{"compound": "ilmenite-type lithium niobate", "space_group": "R-3", "method": "rSCAN", "remark": "doubtful: it includes the strain energy of another functional's geometry", "E − E(R-3c) [meV atom⁻¹]": 4.20}